Calculated properties

## monoclinic Sr₂CaPbS₄ (P2/m), neutral missing S atom (next to 1 Ca, 2 Pb and 3 Sr), 32-atom supercell, elemental reference states
PET-MAD-S 1.6 (machine-learned potential) results
E_f: 4.44 eV

## cubic LiTaIrAl (F4̄3m), neutral missing Ta atom, 32-atom supercell, elemental reference states
r2SCAN+rVV10 results
E_f: 3.17 eV

## tetragonal PdNi₂Si₂ (P4/mbm), neutral missing Si atom, 30-atom supercell, elemental reference states
DFT-HSE06 results
remark: doubtful: it includes the strain energy of another functional's geometry
E_f: 1.67 eV

## monoclinic Mg₂Cd₃Zn₃O₈ (Pm), neutral Mg self-interstitial, 32-atom supercell, elemental reference states
DFT-HSE06 results
E_f: 0.21 eV

## trigonal CaScCu₂Ga₂ (P3̄m1), neutral missing Cu atom, 36-atom supercell, elemental reference states
DFT-HSE06 results
remark: doubtful: it includes the strain energy of another functional's geometry
E_f: 1.46 eV

## hexagonal ZnPbTi₄N₂ (P6̄m2), neutral missing Ti atom (site 1 of 2), 32-atom supercell, elemental reference states
DFT-r2SCAN results
remark: doubtful: it includes the strain energy of another functional's geometry
E_f: 3.35 eV

## monoclinic Cu₈In₃Sn (Cm), neutral missing In atom (next to 12 Cu and 4 In), 36-atom supercell, elemental reference states
MACE-MPA-0 (machine-learned potential) results
E_f: 0.48 eV

## WMoSe4 (P-6m2), neutral Mo interstitial, 24-atom cell, from the pure elements
MS1 results
remark: doubtful: it includes the strain energy of another functional's geometry
E_f: 4.34 eV

## tetragonal NiSiP₂ (P4̄m2), neutral Si antisite on the P site, 32-atom supercell, elemental reference states
SevenNet-0 (machine-learned potential) results
E_f: 0.59 eV

## MgAuF5 (P-1), neutral Au-on-Mg antisite, 28-atom cell, from the pure elements
DFT-PBEsol results
E_f: 8.66 eV

## rhombohedral YSc₅InN₇ (R3m), neutral Y antisite on the Sc site (site 2 of 5), 42-atom supercell, elemental reference states
PET-OMat-S (machine-learned potential) results
E_f: 0.64 eV

## orthorhombic GaBNP (Pmc2₁), neutral missing P atom, 32-atom supercell, elemental reference states
DFT-PBEsol results
E_f: 2.85 eV

## cubic Ti₆PtAu (Pm3̄), neutral Ti antisite on the Au site, 32-atom supercell, elemental reference states
DFT-PBEsol results
E_f: 2.22 eV

## monoclinic Mg₂Cd₂SeTe₃ (C2), neutral missing Mg atom (next to 1 Se and 3 Te), 32-atom supercell, elemental reference states
DFT-PBEsol results
remark: doubtful
E_f: 3.76 eV

## trigonal Hf₂Nb₄CN₅ (P3m1), neutral missing Nb atom (site 4 of 4), 48-atom supercell, elemental reference states
optB88-vdW results
remark: doubtful: it includes the strain energy of another functional's geometry
E_f: 2.63 eV

## tetragonal AcZn₂PN₄ (I4̄2m), neutral P antisite on the Zn site, 32-atom supercell, elemental reference states
MACE-MPA-0 (machine-learned potential) results
E_f: 1.54 eV

## trigonal Al₆As₅Sb (P3m1), neutral missing As atom (site 2 of 5), 48-atom supercell, elemental reference states
rev-vdW-DF2 results
remark: doubtful: it includes the strain energy of another functional's geometry
E_f: 3.56 eV

## rhombohedral CaMgSc₄O₈ (R3m), neutral missing Sc atom (6-fold site), 28-atom supercell, elemental reference states
MACE-MPA-0 (machine-learned potential) results
E_f: 11.70 eV

## monoclinic CsGaSe₂ (C2), neutral missing Ga atom (site 2 of 2), 32-atom supercell, elemental reference states
DFT-HSE06 results
remark: doubtful: it includes the strain energy of another functional's geometry
E_f: 4.34 eV

## ScZr4Se8 (R-3m), neutral Zr vacancy (site 2 of 2), 26-atom cell, from the pure elements
r2SCAN+SOC results
remark: doubtful: it includes the strain energy of another functional's geometry
E_f: 4.55 eV

## Ga4AlSb5 (Cm), neutral Ga vacancy (site 2 of 4), 30-atom cell, from the pure elements
MACE-MPA-0 (machine-learned potential) results
E_f: 1.47 eV

## Mg3Y3PdCuGa (P3), neutral N interstitial, 27-atom cell, from the pure elements
MACE-MPA-0 (machine-learned potential) results
E_f: -1.65 eV

## CdHg3Zn2Te6 (Pm), neutral Zn vacancy (site 1 of 2), 24-atom cell, from the pure elements
PET-OMAD-S (machine-learned potential) results
E_f: 1.98 eV

## monoclinic Y₆PAs₅ (C2/m), neutral missing As atom (site 1 of 3), 36-atom supercell, elemental reference states
TM results
remark: doubtful: it includes the strain energy of another functional's geometry
E_f: 3.40 eV